Calculated properties

According to DFT-r2SCAN, YCuZn (No. 12) has a worst-axis resistivity scaling figure of merit ρ_0 × λ of 21.6 ×10⁻¹⁶ Ω m². According to DFT-r2SCAN, Hf3Zn2Al (No. 123) has a worst-axis resistivity scaling figure of merit ρ_0 × λ of 41.4 ×10⁻¹⁶ Ω m². At the DFT-r2SCAN level, Ir3Te2Se6 (R-3) shows a worst-axis resistivity scaling figure of merit ρ_0 × λ of 56.6 ×10⁻¹⁶ Ω m². According to DFT-r2SCAN, low-temperature covellite (CuS) has a worst-axis resistivity scaling figure of merit ρ_0 × λ of 134 ×10⁻¹⁶ Ω m². At the DFT-r2SCAN level, La2YFe9 (No. 166) shows a worst-axis resistivity scaling figure of merit ρ_0 × λ of 19.9 ×10⁻¹⁶ Ω m² and a degree of spin polarization of the current of 29 %. According to DFT-r2SCAN, La6Ir3Au (No. 11) has a worst-axis resistivity scaling figure of merit ρ_0 × λ of 51.9 ×10⁻¹⁶ Ω m². At the DFT-r2SCAN level, Ir2Ta9S6 (P-62m) shows a worst-axis resistivity scaling figure of merit ρ_0 × λ of 139 ×10⁻¹⁶ Ω m². At the DFT-r2SCAN level, CrRuIr6 (No. 123) shows a worst-axis resistivity scaling figure of merit ρ_0 × λ of 7.55 ×10⁻¹⁶ Ω m². According to DFT-r2SCAN, BaRh2SnGe (I4mm) has a worst-axis resistivity scaling figure of merit ρ_0 × λ of 35.2 ×10⁻¹⁶ Ω m². At the DFT-r2SCAN level, Ca2CuZn (P4/mmm) shows a worst-axis resistivity scaling figure of merit ρ_0 × λ of 10.1 ×10⁻¹⁶ Ω m². According to r2SCAN+rVV10, Pt2PoSe3 (C2/m) has a worst-axis resistivity scaling figure of merit ρ_0 × λ of 265 ×10⁻¹⁶ Ω m². At the DFT-r2SCAN level, Nb3S5 (No. 1) shows a worst-axis resistivity scaling figure of merit ρ_0 × λ of 544 ×10⁻¹⁶ Ω m². According to DFT-r2SCAN, Mg2PtGa6 (No. 12) has a worst-axis resistivity scaling figure of merit ρ_0 × λ of 15.3 ×10⁻¹⁶ Ω m². According to DFT-r2SCAN, CaRhGa4 (No. 51) has a worst-axis resistivity scaling figure of merit ρ_0 × λ of 34.8 ×10⁻¹⁶ Ω m². According to DFT-r2SCAN, MgHf2Rh4Sn (No. 166) has a worst-axis resistivity scaling figure of merit ρ_0 × λ of 15.0 ×10⁻¹⁶ Ω m² and a degree of spin polarization of the current of 18 %. According to DFT-r2SCAN, Pd2Ag (C2/m) has a worst-axis resistivity scaling figure of merit ρ_0 × λ of 15.2 ×10⁻¹⁶ Ω m². According to DFT-r2SCAN, Y3MgRuIr2Zn2 (No. 38) has a worst-axis resistivity scaling figure of merit ρ_0 × λ of 31.9 ×10⁻¹⁶ Ω m². At the r2SCAN+rVV10 level, Y4CuAt5 (No. 12) shows a worst-axis resistivity scaling figure of merit ρ_0 × λ of 161 ×10⁻¹⁶ Ω m². According to DFT-r2SCAN, HfTi2NiPd3As4 (Pm) has a worst-axis resistivity scaling figure of merit ρ_0 × λ of 187 ×10⁻¹⁶ Ω m². At the DFT-r2SCAN level, Y4Ru2Zn (R-3m) shows a worst-axis resistivity scaling figure of merit ρ_0 × λ of 18.9 ×10⁻¹⁶ Ω m². At the DFT-r2SCAN level, Ti3GeC2 (P63/mmc) shows a worst-axis resistivity scaling figure of merit ρ_0 × λ of 17.0 ×10⁻¹⁶ Ω m². At the DFT-r2SCAN level, La2NiAg (No. 11) shows a worst-axis resistivity scaling figure of merit ρ_0 × λ of 24.9 ×10⁻¹⁶ Ω m². According to DFT-r2SCAN, Zr4PS5 (C2/m) has a worst-axis resistivity scaling figure of merit ρ_0 × λ of 72.7 ×10⁻¹⁶ Ω m². At the DFT-r2SCAN level, CaMg3Ge2 (No. 12) shows a worst-axis resistivity scaling figure of merit ρ_0 × λ of 66.9 ×10⁻¹⁶ Ω m².